compound & space group & method & result \\
\hline
ScZrZnAl & P4mm, tetragonal & r2SCAN & mean Bader effective charge Q$_B$ of Sc 1.36 e; mean Bader effective charge Q$_B$ of Zr 0.93 e; mean Bader effective charge Q$_B$ of Zn -1.17 e; mean Bader effective charge Q$_B$ of Al -1.12 e \\
Nb$_6$Mo$_5$Fe & Immm, orthorhombic & r2SCAN & mean Bader effective charge Q$_B$ of Nb 0.60 e; mean Bader effective charge Q$_B$ of Mo -0.60 e; mean Bader effective charge Q$_B$ of Fe -0.63 e \\
VRh2Ir & Amm2 & r2SCAN & mean Bader effective charge Q$_B$ of V 1.32 e; mean Bader effective charge Q$_B$ of Rh -0.35 e; mean Bader effective charge Q$_B$ of Ir -0.62 e \\
Y$_5$GeAs$_4$ & I4/m, tetragonal & r2SCAN & mean Bader effective charge Q$_B$ of Y 1.79 e; mean Bader effective charge Q$_B$ of Ge -1.77 e; mean Bader effective charge Q$_B$ of As -1.79 e \\
TiNbVSn & F$\bar{4}$3m, cubic & r2SCAN & mean Bader effective charge Q$_B$ of Ti 0.93 e; mean Bader effective charge Q$_B$ of Nb -0.20 e; mean Bader effective charge Q$_B$ of V 0.39 e; mean Bader effective charge Q$_B$ of Sn -1.12 e \\
orthorhombic In$_2$W$_3$O$_{12}$ & - & r2SCAN & mean Bader effective charge Q$_B$ of In 2.15 e; mean Bader effective charge Q$_B$ of W 3.01 e; mean Bader effective charge Q$_B$ of O -1.11 e \\
La$_2$Mg$_2$Zn$_{15}$ & R$\bar{3}$m, rhombohedral & r2SCAN & mean Bader effective charge Q$_B$ of La 1.34 e; mean Bader effective charge Q$_B$ of Mg 1.50 e; mean Bader effective charge Q$_B$ of Zn -0.38 e \\
RhIr$_2$Sn$_4$ & C2/m, monoclinic & r2SCAN & mean Bader effective charge Q$_B$ of Rh -0.76 e; mean Bader effective charge Q$_B$ of Ir -1.05 e; mean Bader effective charge Q$_B$ of Sn 0.72 e \\